## reaction Zr(CH3)2(Cp)* → Zr(CH3)(Cp)* + CH3* on Si-terminated ZrSi2(021) (axes c < a < b)
harmonic transition-state theory on rev-vdW-DF2 results
remark: this method missed its lab check on barriers
log10(k$_1$/s⁻¹), forward step, T = 200 °C: 9.9
log10(k$_1$/s⁻¹), forward step, T = 300 °C: 10.2
log10(k$_1$/s⁻¹), forward step, T = 400 °C: 10.4
log₁₀(k_−1/s⁻¹), reverse step, per site with θ = 1 for each reacting adsorbate, T = 300 °C: 1.0